* N2NbTa (space group Pmm2): DFT (PBE) elastic Debye temperature 662.3 K
* GaO8Sc3Zn2 (space group R-3m): DFT (PBEsol) elastic Debye temperature 576.2 K
* L12 FeNi3 (space group Pm-3m): DFT (PBEsol) elastic Debye temperature 523.8 K [measured: FeNi3 (phase not stated): Debye temperature 400 K (calorimetric, approximate value, specific heat)]
* GeSiW (space group I4mm): DFT (PBEsol) elastic Debye temperature 525.9 K
* GaN: DFT (PBE) elastic Debye temperature 602.8 K [measured: Debye temperature 600 K (298 K)]
* Ge3N8Sn3 (space group R3): DFT (PBE) elastic Debye temperature 435.2 K
* Cs2NbO6Ta (space group Pmm2): DFT (PBE) elastic Debye temperature 287.2 K
* HfGeSi (space group Fdd2): optB88-vdW elastic Debye temperature 390.1 K
* Al2PSb (space group P-4m2): DFT (PBEsol) elastic Debye temperature 364.4 K
* CdZn3F8 (space group C2/m): DFT (PBEsol) elastic Debye temperature 354.6 K
* baddeleyite (O2Zr): DFT (PBE) elastic Debye temperature 565.6 K
* NbGe2 (space group I4/mmm), started as MoSi2 type: PET-OMAD-S (machine-learned potential) elastic Debye temperature 443.1 K
* inverse Heusler CoMn2Si (space group F-43m): DFT (PBE) elastic Debye temperature 553.5 K
* Al5As4P (space group R3m): SevenNet-0+D3(BJ) (machine-learned potential) elastic Debye temperature 372.4 K
* O2PbSeZr (space group P4/mmm): DFT (PBE) elastic Debye temperature 330.8 K
* AlN: revPBE+D3(BJ) elastic Debye temperature 935.7 K [measured: Debye temperature 1150 K (wurtzite)]